Calculated properties

Sn2BeMgP2As2 in P1; HSE06; ρ_calc 4.278 g/cm³; mean nearest-neighbor separation 2.347 Å; a 5.699 Å; b 5.704 Å; length of lattice vector c 7.009 Å; average nearest-neighbor distance around Be (CN = 4) 2.252 Å
TiZrN2O in Fmm2; r2SCAN; ρ_calc 3.821 g/cm³; mean nearest-neighbor separation 1.931 Å; average nearest-neighbor distance around Zr (CN = 5) 2.091 Å; average nearest-neighbor distance around Ti (CN = 5) 1.997 Å
W3N in P6322; r2SCAN; ρ_calc 17.77 g/cm³; mean nearest-neighbor separation 2.093 Å; a 5.076 Å; length of lattice vector c 4.737 Å; ⟨d⟩ from the W site to its 2 NNs 2.093 Å
ordered Ta0.5Nb0.5B2 in Pmmm, 1/1 SL; r2SCAN; ρ_calc 9.569 g/cm³; mean nearest-neighbor separation 2.001 Å; a 3.099 Å; b 3.315 Å; length of lattice vector c 5.356 Å; average nearest-neighbor distance around Ta (CN = 12) 2.436 Å
MoW3Ir2Ni2 in Fmm2; r2SCAN; ρ_calc 17.00 g/cm³; mean nearest-neighbor separation 2.636 Å; a 5.432 Å; b 7.754 Å; length of lattice vector c 10.66 Å; average nearest-neighbor distance around Mo (CN = 12) 2.706 Å
NiMoAlTi in Cmm2; r2SCAN; ρ_calc 6.791 g/cm³; mean nearest-neighbor separation 2.565 Å; a 4.282 Å; b 12.79 Å; length of lattice vector c 6.146 Å; average nearest-neighbor distance around Ti (CN = 14) 2.809 Å
LiSr2Si in Amm2; r2SCAN; ρ_calc 2.756 g/cm³; mean nearest-neighbor separation 2.884 Å; a 4.721 Å; b 4.837 Å; length of lattice vector c 11.09 Å; ⟨d⟩ from the Li site to its 2 NNs 2.574 Å
CdCu in P-6m2; r2SCAN; ρ_calc 9.048 g/cm³; a 2.918 Å; length of lattice vector c 4.379 Å
Be4Se3O in P-43m, under uniaxial strain of -1% in the [110] direction; r2SCAN; ρ_calc 4.274 g/cm³; mean nearest-neighbor separation 1.939 Å; d_min(Se–first shell) 2.204 Å; longest Se–X distance (X = first-shell neighbor) 2.216 Å; average lateral strain 0.198 %
Ga2InN3 in Imm2; r2SCAN; ρ_calc 6.485 g/cm³; mean nearest-neighbor separation 1.977 Å; a 3.281 Å; b 9.892 Å; length of lattice vector c 4.676 Å; ⟨d⟩ from the N site to its 4 NNs 2.022 Å
Ru3Ti3BP2 in P-62m; r2SCAN; ρ_calc 7.429 g/cm³; mean nearest-neighbor separation 2.391 Å; a 6.276 Å; length of lattice vector c 3.405 Å; ⟨d⟩ from the Ti site to its 11 NNs 2.682 Å
PbSrF6 in Fm-3m; r2SCAN; ρ_calc 3.789 g/cm³; mean nearest-neighbor separation 2.111 Å; a 8.949 Å; ⟨d⟩ from the Pb site to its 6 NNs 2.069 Å